B2GP-PLYP-D3(BJ)//ωB97X-D3(BJ) run on gas-phase dissociative electron attachment e⁻ + SiMe2(NC4H8) → SiMe(NC4H8)⁻ + CH3, ligand: pyrrolidino (remark: not checked against measurements) finished: thermochemical reaction threshold ΔE(0 K) = 2.18 eV
ωB97M-V//r²SCAN+rVV10 run on SiH(NMe2)3 adsorbed on dried amorphous SiO2, with strained, exposed Si and 1.4 free OH per nm², coverage 0.69 per nm², reacted: split into SiC4H13N2 (on O) and C2H6N (on Si), 1 Si-N bond opened (remark: the same calculation in r2SCAN+rVV10 missed its lab check; one small patch, and a learned potential made the glass; the surface is metastable, as it has a lower form; other products may be lower) finished: reactive adsorption energy E_ads vs. gas-phase adsorbate (more negative = stronger binding) = -3.76 eV
PW6B95-D3(BJ)//ωB97X-D3(BJ) run on the reactant complex of the gas-phase protolysis RhCl(PF3)2 + HI → RhI(PF3)2 + HCl, singlet (remark: not checked against measurements) finished: 298 K enthalpy referenced to the isolated reactants = -78.5 kJ/mol
harmonic transition-state theory on optB88-vdW//rev-vdW-DF2 run on the reaction PtF2* + H* → PtF* + HF* on Si-terminated PtSi(011) (axes b < a < c) (remark: the same calculation in rev-vdW-DF2 missed its lab check on barriers; a lower minimum lies just before the saddle; only an estimate, as no saddle converged; further bonds break past the saddle) finished: log10 of the forward rate coefficient in s⁻¹ per surface site at 200 °C, for unit coverages of the reactants = 3.0, log10 of the forward rate coefficient in s⁻¹ per surface site at 300 °C, for unit coverages of the reactants = 4.7, log10 of the forward rate coefficient in s⁻¹ per surface site at 400 °C, for unit coverages of the reactants = 6.0
rev-vdW-DF2 run on Ta(N(CH3)2)3(ad) → Ta(N(CH3)2)2(ad) + N(CH3)2(ad) on TaSi2(10-12) (Si-terminated) (remark: the barrier may be too low, as DFT didn't follow the whole path) finished: Ta-N separation at the saddle point for the dissociating bond = 4.01 angstrom, magnitude of the imaginary vibrational wavenumber at the saddle point, slab kept rigid = 61 1/cm, net QTAIM charge on the adsorbate in the transition state = -0.46 e, change in forward activation energy on including zero-point energy = -0.05 eV
ωB97M-V/C-PCM//B3LYP-D4 with no outer waters run on the aqueous equilibrium [TaF3(OH)2(H2O)] + HF ⇌ [TaF4(OH)(H2O)] + H2O (remark: not checked against measurements, and ωB97M-V/SMD's mean absolute error on binding constants is 8.1 log units) finished: log10 equilibrium constant (25 °C) = 7.9
GGA-PBEsol run on anatase-phase TiO2 with 2 Sr substituted for Ti and 2 O atoms removed in a cell of 8 formula units, lowest-energy configuration in the search, zero-stress geometry, symmetry P-1, a ≤ b along the parent anatase axes (remark: the same calculation in PBEsol on the r2SCAN+rVV10 structure missed its lab check; the anatase cell is probably only metastable; the anatase cell is partly reconstructed) finished: a-axis high-frequency permittivity ε_∞ = 4.43, high-frequency dielectric constant along b = 4.13, optical dielectric constant along the c axis = 4.60
rev-vdW-DF2//r²SCAN+rVV10 run on initially clean Si(100)-p(2×2) with buckled dimers after adsorption of 1.7 HBr molecules per nm², reaction HBr(g) → HBr(surface, split or whole), surface unit cell of 1.18 nm² (remark: r2SCAN+rVV10 missed its lab check on metals) finished: average ΔE of reaction over the coverage range from zero to the present coverage = -2.76 eV, mean energy of reaction for raising the coverage from 0.8 per nm² to this value = -2.80 eV
transition-state theory on r²SCAN+rVV10 run on W(110) (clean surface), reaction HfCp(OMe)3 → Hf(OMe)3* + C5H5* (HfCp(OMe)3 = (cyclopentadienyl)trimethoxohafnium), 1.13 nm² supercell, gas pressure 10 Pa (remark: this method missed its lab check on sticking probabilities; the product can fall back, so it assumes a further step that takes 1 s; with estimated vibrations) finished: log₁₀ of the net reaction rate per surface site (s⁻¹) at 150 °C, side reactions ignored = -3.3, log₁₀ of the net reaction rate per surface site (s⁻¹) at 250 °C, side reactions ignored = -0.1, log₁₀ of the net reaction rate per surface site (s⁻¹) at 350 °C, side reactions ignored = 1.9, log₁₀ of the net reaction rate per surface site (s⁻¹) at 450 °C, side reactions ignored = 2.6
r²SCAN run on a-In–Ga–Zn–O with cation ratio In:Ga:Zn = 4:1:1, Zn atom (bonded to 4 O; 3.06 Å from the defect) at interstitial H (charge -1; as a hydroxyl; nearest metals In at 2.4 Å, Zn at 2.6 Å, In at 2.8 Å, In at 2.8 Å and In at 3.1 Å) (remark: not checked against measurements; a learned potential made the glass; metals trap two of the electrons, and in HSE06 such forms are almost never as stable as charge +1; includes a lasting rearrangement of the glass; without the cell's charged background, about 0.2 eV higher per unit of positive charge; with the core hole its sign may differ) finished: initial-state contribution to the Zn 1s binding energy shift from the average over Zn atoms in the defect-free film = 0.23 eV, initial-state ΔBE(Zn 1s) vs. the same atom without the defect = 0.06 eV
rev-vdW-DF2//r²SCAN+rVV10 run on otherwise H-covered Ge(001)-2×1, reaction Si2H5* → SiH* + SiH4(g) (elimination from an adsorbed fragment; the group's SiH3 leaves with one of its own H atoms) at the two atoms of one dimer (Ge-Si2H5 and Ge-H), 2.56 nm² cell (remark: not checked against measurements) finished: activation barrier from the start of the path = 1.67 eV, E_a,rev (from adsorbed products) = 0.08 eV, energetic span δE, max(E_j − E_i) with state j after state i, desorption included = 1.81 eV
TASK on r²SCAN geometries run on heavily doped InP (F-43m) with 3.12% substitution of P by Ge ([Ge] = 6.1×10²⁰ cm⁻³), ordered neutral dopants, r2SCAN+rVV10 lattice parameters of the pristine host, spin-orbit coupling neglected (remark: not checked against measurements) finished: E_V − E_F (undoped host with the same number of holes in jellium) = 0.182 eV
LAK + Landauer transport run on junction of two fcc Ir(001) electrodes with 3.4 O atoms per nm² between them, stack given from the bottom upwards, close-packed rows aligned (remark: the same calculation in r2SCAN missed its lab check on sharp joins of pure metals; an idealized interface) finished: areal resistance = 0.213 fΩ m², mean electron reflection probability = 29.7 %, ballistic Landauer conductance per unit area = 1.394 ×10¹⁵ S/m²
HSE06 + one-dimensional multiphonon theory run on monoclinic hafnium oxide (No. 14), Au in an interstitial position, total spin moment of 0 μB in the +3 charge state and 1 μB in the +2 charge state (remark: one charge is never the lowest (negative U); the host also self-traps holes; the repulsion is overstated; such values missed their lab check badly, and real capture can be far faster) finished: direct multiphonon-emission cross section for valence-band hole capture at 300 K, q = +2 = 2.9e-22 cm², direct multiphonon-emission cross section for valence-band hole capture at 150 K, q = +2 = 3.1e-24 cm², direct multiphonon-emission cross section for valence-band hole capture at 450 K, q = +2 = 3.8e-21 cm², C_p (300 K, direct multiphonon capture, defect charge q = +2 before capture) = 1.9e-15 cm³/s, local Arrhenius activation energy of the cross-section for capturing a hole at charge +2, near 300 K = 0.17 eV
r²SCAN+rVV10 run on restructured a-InGaZnO4 with OH groups after adsorption of 1.7 HF molecules per nm², surface unit cell of 1.16 nm² (remark: a rebuilt layer, which a real surface needn't reach; from a provisional projection; one patch of a glass that a learned potential made) finished: mean H-O ICOHP for added H bonded to 1 O = -9.23 eV, mean ICOBI per H–O bond, added H with 1 O neighbours = 0.76
harmonic transition-state theory on rev-vdW-DF2 run on CH3CH2CH(a) → CH3CH2C(a) + H(a) on the (110) face of CsCl-prototype RuSi terminated by both Ru and Si (remark: this method missed its lab check on barriers) finished: base-10 logarithm of the forward reaction rate constant in s⁻¹ at 200 °C = 11.7, base-10 logarithm of the forward reaction rate constant in s⁻¹ at 300 °C = 11.9, base-10 logarithm of the forward reaction rate constant in s⁻¹ at 400 °C = 12.1, log10 k_b (s⁻¹ per site, unit coverages) at 300 °C = 9.7